AgBC4N4 (space group P-43m), Se substituting for N, 1 in 16 by SCAN+rVV10 (remark: doubtful: it includes the strain energy of another functional's geometry) -> substitutional energy 3.0 eV
copper molybdate-III, antimony incorporated on the copper sublattice (SbCu), substitution level 1/4 by BEEF-vdW (remark: not the ground state; doubtful: it includes the strain energy of another functional's geometry) -> substitutional energy -1.8 eV
CdSe (space group Fm-3m), Lu substituting for Cd, 1 in 16 by HSE06 (remark: doubtful: it includes the strain energy of another functional's geometry) -> substitutional energy -3.5 eV
ScHfPd6 (space group P63/mmc), La substituting for Sc, 1 in 4 by r2SCAN -> substitutional energy 0.7 eV
InGaAl3N5 (space group Cm), Ge substituting for Al (site 2 of 3), 1 in 9 by LDA (remark: doubtful: it includes the strain energy of another functional's geometry) -> substitutional energy 3.8 eV
Cu2HgSiSTe3 (space group Cm), In substituting for Hg, 1 in 4 by r²SCAN+SOC (remark: doubtful: it includes the strain energy of another functional's geometry) -> substitutional energy 0.1 eV
strontium nickelate (space group #221), zinc incorporated on the nickel sublattice (ZnNi), substitution level 1/8 by HSE06 (remark: doubtful: the cell isn't fully relaxed) -> substitutional energy 1.5 eV
AlCMo2 (space group #160), tantalum incorporated on the molybdenum sublattice (TaMo) (site 2 of 2), substitution level 1/14 by PBEsol -> substitutional energy -0.6 eV
stannite Cu2ZnSiTe4 (space group I-42m), As substituting for Si, 1 in 4 by r²SCAN+D3(BJ)-ATM -> substitutional energy 0.9 eV
CuHf4Rh (space group #123), silver incorporated on the copper sublattice (AgCu), substitution level 1/4 by MACE-MPA-0 (machine-learned potential) -> substitutional energy 0.3 eV
MgV4AlC2 (space group P-6m2), Tl substituting for Al, 1 in 4 by PET-MAD-S 1.6 (machine-learned potential) -> substitutional energy 1.5 eV
Cu3Sn (space group #194), indium incorporated on the copper sublattice (InCu), substitution level 1/18 by LDA (remark: doubtful: it includes the strain energy of another functional's geometry) -> substitutional energy 0.9 eV
SSbTi2 (space group #160), arsenic incorporated on the antimony sublattice (AsSb), substitution level 1/16 by HSE06 -> substitutional energy -0.6 eV
Cl6NbRb2 (space group #225), iodine incorporated on the chlorine sublattice (ICl), substitution level 1/24 by MS-B86bl (remark: doubtful: it includes the strain energy of another functional's geometry) -> substitutional energy 1.0 eV
CCr2N4Ti3 (space group #160), vanadium incorporated on the titanium sublattice (site 3 of 3), substitution level 1/12 by r2SCAN (remark: doubtful) -> substitutional energy 1.3 eV
CuGaSe4Si (space group #82), zinc incorporated on the gallium sublattice (ZnGa), substitution level 1/5 by r²SCAN+SOC -> substitutional energy 0.6 eV